Within HSE06+BSE, tetragonal yttrium niobate is found to have a binding energy of the lowest direct exciton of 0.950 eV, an energy of the lowest bright exciton of 5.012 eV and a refractive index at 589 nm with excitons of 2.191.

Nb2PtGa3 (space group P63/mmc, hexagonal) was studied in PET-MAD-S 1.6 (machine-learned potential), where its elastic constant C44 equals 65.27 GPa, its Poisson's ratio (Hill average) equals 0.293, its longitudinal speed of sound in a polycrystal equals 5.086 km/s, its transverse speed of sound in a polycrystal equals 2.752 km/s and its elastic Debye temperature equals 366.0 K.

Ag3Al(11-20) (space group R-3m, rhombohedral) (film thickness 4.3 Å) was studied in SG4 (remark: doubtful: it includes the strain energy of another functional's geometry), where its surface energy equals 1.3 J/m².

Ta4Pt4Si3Ge (space group Pm, monoclinic) was studied in HSE06, where its energy of formation equals -0.8 eV per atom.

The (100) surface of CoAu8 (space group I4/mmm) (8.7 Å film) was studied in r2SCAN (remark: not the ground state), where its net moment equals 0.2 μB per atom.

NpFe2Ge2(100) (space group I4/mmm, tetragonal) (film thickness 4.0 Å) was studied in PBEsol (remark: doubtful), where its density of states within about 0.2 eV of the Fermi level equals 1.015 states/eV per atom, its spin polarisation near the Fermi level equals 46.36 % and its largest spin moment on one atom equals 1.248 μB.

A neutral Ir-on-Pt antisite in W2Ir9Pt (space group P4/mmm) (48-atom cell, from the pure elements) was studied in r2SCAN, where its defect formation energy equals 0.3 eV.

Within r2SCAN, TiCu4(100) (space group Pnma, orthorhombic) (film thickness 8.9 Å) is found to have a density of states within about 0.4 eV of the Fermi level of 0.543 states/eV per atom.

Within HSE06, In2B2As3Sb(010) (space group Cm, monoclinic) (film thickness 9.3 Å) is found to have an ionization potential of 4.9 eV.

Within HSEsol, CaNiIn2(001) (space group Cmcm, orthorhombic) (film thickness 3.8 Å) is found to have a work function of 3.6 eV.

Within r2SCAN, a neutral vacancy on the Ga sublattice (V_Ga) (3-fold site) in Sr6Ga5N (space group R-3c, rhombohedral) (24-site supercell) is found to have a mean outward shift of the defect site's first shell of neighbours of 0.003 Å and a largest shift of a host atom of 0.111 Å.

The (101) surface of BaBiS2F (space group P4/nmm) (11.8 Å film) was studied in r2SCAN, where its calculated band gap equals 0.4 eV.